Simulation summary

monoclinic HfO2 (P21/c), F on O's site next to F on O's site, in its lowest form at each charge / HSE (remark: the pair may not be bound; not checked against measurements) / ε(2+/0) − Ev 5.23 eV / pressure coefficient of the (+2/0) charge transition level with respect to the valence band edge -12 meV/GPa / pressure coefficient of EC − ε(+2/0) 12 meV/GPa
zinc-blende aluminium arsenide (F-43m), Ru at the Al position (Ru_Al) / HSE (remark: less sure for a partly filled d or f shell) / ε(+/0) − Ev 0.88 eV / Ec − ε(+/0) 1.21 eV / ε(0/-) − Ev 1.50 eV / Ec − ε(0/-) 0.59 eV
4H-carborundum (P63mc), Mg at the Si position (Mg_Si), charge-state-specific ground-state geometry / r²SCAN (remark: not checked against measurements) / ε(-/2-) − Ev 0.93 eV / pressure coefficient of the (-1/-2) charge transition level with respect to the valence band edge 2 meV/GPa / pressure coefficient of EC − ε(-1/-2) 0 meV/GPa
C on S's site beside C on S's site in the same plane in free-standing monolayer 2H-MoS2 / r2SCAN+rVV10 + SOC (remark: its spin or shape changed in this method; such values missed their lab check) / ε(-/2-) − Ev 2.26 eV / Ec − ε(-/2-) -0.53 eV / defect level ε(-1/-2) with respect to the vacuum level -3.86 eV
cubic yttrium sesquioxide, Sn at the Y position (Sn_Y), Wyckoff 8a site, 6-fold coordinated by O, mean neighbour distance 2.28 Å / HSE (remark: a charge may not be stable; the carriers may be the host's own; the host's gap may be too narrow; this method missed its lab check) / ε(-/3-) − Ev 5.37 eV / Ec − ε(-/3-) 0.29 eV
InGaZnO4 (P2/m), vacancy of Ga, with its cations ordered, net spin 1 μB at charge -2 and 0 μB at charge -3 / HISS (remark: one charge is never the lowest (negative U); the same atoms are lower as another defect; this method missed its lab check) / ε(2-/3-) − Ev 2.21 eV / Ec − ε(2-/3-) 1.84 eV
monoclinic zirconium(IV) oxide (P21/c), Nb at the Zr position (Nb_Zr), charge-state-specific ground-state geometry / r²SCAN (remark: not checked against measurements) / ε(+/0) − Ev 3.22 eV / pressure coefficient of the (+1/0) charge transition level with respect to the valence band edge 19 meV/GPa / pressure coefficient of EC − ε(+1/0) -18 meV/GPa
diamond-cubic germanium, substitutional Ba atom (Ba_Ge) / HSE (remark: an unsure finite-size correction; a charge may not be stable; not converged with the cell's size; spin-orbit coupling matters here, and is left out; this method missed its lab check) / ε(-/2-) − Ev 0.53 eV / Ec − ε(-/2-) 0.23 eV
β-trisilicon tetranitride, complex of Mg at the Si position and a N vacancy (Mg_Si–V_N), nitrogen site having 3 silicon neighbours, mean distance 1.73 Å, excess of spin-up over spin-down worth 1 μB at charge 0 and 0 μB at charge -1 / r²SCAN (remark: one charge is never the lowest (negative U); this method missed its lab check) / ε(0/-) − Ev 0.42 eV / Ec − ε(0/-) 4.56 eV
2H-MoSe2 (P63/mmc), Sb on Mo's site / HSE (remark: this method missed its lab check) / ε(0/-) − Ev 0.48 eV / Ec − ε(0/-) 0.94 eV
additional thallium atom in the amorphous SiO2 matrix, mean of per-cell minimum-energy sites / r²SCAN (remark: not checked against measurements; a learned potential made the glass; a charge between them is left out, as it didn't stay on the guest; inside a band) / ε(3+/+) − Ev -1.39 eV
O-substituted h-BN monolayer with an adjacent V_N, O on the B sublattice, free-standing / r2SCAN+rVV10 (remark: the same atoms are lower as another defect; such values missed their lab check) / ε(+/0) − Ev -0.25 eV / defect level ε(+1/0) with respect to the vacuum level -6.29 eV / ε(0/-) − Ev 4.31 eV / defect level ε(0/-1) with respect to the vacuum level -1.73 eV
hexagonal gallium mononitride, complex of a Ga vacancy and a N vacancy (V_Ga–V_N), total magnetic moment 1 μB for q = -1 and 0 μB for q = -2 / HSE / ε(-/2-) − Ev 1.81 eV / Ec − ε(-/2-) 1.40 eV
α-aluminum(III) oxide, Sb at the Al position (Sb_Al), M_tot = 1 μ_B at q = -3, M_tot = 0 μ_B at q = -4, metastable state at q = -3 / HISS (remark: one charge is never the lowest (negative U); an unsure charge correction; this method missed its lab check) / ε(3-/4-) − Ev 7.88 eV / Ec − ε(3-/4-) 1.57 eV
beta-gallium sesquioxide (C2/m), complex of H in an interstitial position and H in an interstitial position (H_i–H_i), charge-state-specific ground-state geometry / DD-r2SCAN (remark: the pair may not be bound; not checked against measurements) / ε(2+/0) − Ev 4.54 eV / pressure coefficient of the (+2/0) charge transition level with respect to the valence band edge 3 meV/GPa / pressure coefficient of EC − ε(+2/0) 42 meV/GPa
diamond cubic elemental silicon, substitutional Sc atom (Sc_Si), total magnetic moment 1 μB for q = 0 and 0 μB for q = -1 / r²SCAN (remark: this method missed its lab check) / ε(0/-) − Ev 0.19 eV / Ec − ε(0/-) 0.58 eV
tungstenite (tungsten(IV) sulfide) (P63/mmc), Rh at the W position (Rh_W) / r2SCAN+rVV10 with HSE06 band edges (remark: less sure for a partly filled d or f shell; a charge may not be stable; a lower state may be missing) / ε(-/2-) − Ev 1.50 eV / Ec − ε(-/2-) 0.08 eV
In_i in a-Si:H ([H] = 10 at.%), mean of per-cell minimum-energy sites / HSE06 on r2SCAN geometries (remark: not checked against measurements; a learned potential made the glass; charge or spin leaves the guest in some cells; inside a band) / ε(3+/+) − Ev -0.17 eV
ZnTe (F-43m), Sn on Zn's site / HSE (remark: spin-orbit coupling matters here, and is left out) / ε(2+/+) − Ev 0.73 eV / Ec − ε(2+/+) 1.60 eV / ε(+/0) − Ev 1.03 eV / Ec − ε(+/0) 1.30 eV
single Si atom adsorbed on a suspended 2H-MoTe2 monolayer / r2SCAN+rVV10 + SOC (remark: the same atoms are lower as another defect; such values missed their lab check) / ε(2+/+) − Ev -0.04 eV / Ec − ε(2+/+) 1.08 eV / defect level ε(+2/+1) with respect to the vacuum level -4.99 eV / ε(+/0) − Ev 0.45 eV / Ec − ε(+/0) 0.59 eV / defect level ε(+1/0) with respect to the vacuum level -4.50 eV
nitrogen-on-oxygen substitutional defect in amorphous indium-gallium-zinc oxide (In:Ga:Zn molar ratio of 3:2:1), at an O site with original Ga–O bonds of 1.85 and 1.97 Å and In–O bonds of 2.25 and 2.63 Å / HSE (remark: a learned potential made the glass; not checked against measurements, and a related check on crystals missed; one site in one model; includes a lasting rearrangement of the glass) / ε(+/-) − Ev 1.22 eV
ordered Hf0.5Zr0.5O2 (Pc), complex of an O vacancy and a Zr vacancy (V_O–V_Zr), ordered alloy, ground-state structure in each charge state / HSE (remark: not checked against measurements) / ε(2-/3-) − Ev 5.05 eV / pressure coefficient of the (-2/-3) charge transition level with respect to the valence band edge 5 meV/GPa / pressure coefficient of EC − ε(-2/-3) 6 meV/GPa
rutile magnesium difluoride (P42/mnm), As in an interstitial position (As_i) / r2SCAN with HSE06 band edges (remark: a lower state may be missing; an unsure finite-size correction; the host's gap may be too narrow) / ε(3+/2+) − Ev 3.27 eV / Ec − ε(3+/2+) 6.20 eV / ε(2+/+) − Ev 4.54 eV / Ec − ε(2+/+) 4.93 eV / ε(2-/3-) − Ev 8.50 eV / Ec − ε(2-/3-) 0.97 eV
adsorbed Au atom (Au_ad) on free-standing monolayer 1T-PtSe2 / HSE (remark: depends on the cell's size; such values missed their lab check) / ε(0/-) − Ev 1.58 eV / Ec − ε(0/-) 0.40 eV / defect level ε(0/-1) with respect to the vacuum level -4.55 eV
hexagonal lanthanum sesquioxide (P-3m1), Bi at the La position (Bi_La) / r2SCAN with HSE06 band edges (remark: spin-orbit coupling matters here, and is left out; r2SCAN misplaces the host's 4f levels; a charge may not be stable; the host's gap may be too narrow) / ε(2-/3-) − Ev 4.13 eV / Ec − ε(2-/3-) 1.15 eV / ε(3-/4-) − Ev 4.34 eV / Ec − ε(3-/4-) 0.95 eV
zinc-blende Ge0.5Si0.5 (F-43m), Sr at the Si position (Sr_Si) / HSE (remark: not converged with the cell's size; a charge may not be stable) / ε(0/-) − Ev 0.63 eV / Ec − ε(0/-) 0.46 eV
Bi on W's site in free-standing monolayer 2H-WSe2 / HSE (remark: such values missed their lab check) / ε(+/0) − Ev 0.15 eV / Ec − ε(+/0) 1.92 eV / defect level ε(+1/0) with respect to the vacuum level -5.32 eV / ε(0/-) − Ev 1.05 eV / Ec − ε(0/-) 1.02 eV / defect level ε(0/-1) with respect to the vacuum level -4.42 eV
wurtzite beryllium monoxide (P63mc), Ni in an interstitial position (Ni_i) / DD-RSH-CAM (remark: a lower state may be missing; less sure for a partly filled d or f shell; the host's gap may be too wide; this method missed its lab check) / ε(2+/+) − Ev 6.17 eV / Ec − ε(2+/+) 5.50 eV / ε(+/0) − Ev 8.11 eV / Ec − ε(+/0) 3.57 eV / ε(0/-) − Ev 9.33 eV / Ec − ε(0/-) 2.34 eV
zinc-blende InP (F-43m), interstitial P, in its lowest form at each charge / r²SCAN (remark: one charge would lose its carrier to a band) / ε(0/-) − Ev 1.04 eV / pressure coefficient of the (0/-1) charge transition level with respect to the valence band edge 1 meV/GPa / pressure coefficient of EC − ε(0/-1) 85 meV/GPa
added Cu atom in a-SiN:H (H content 20 at.%), mean of per-cell minimum-energy sites / r2SCAN+rVV10 on r2SCAN geometries (remark: not checked against measurements; the glass is a bond-switching model; the guest binds to a flaw of the glass in some cells; inside a band) / ε(2+/+) − Ev -0.07 eV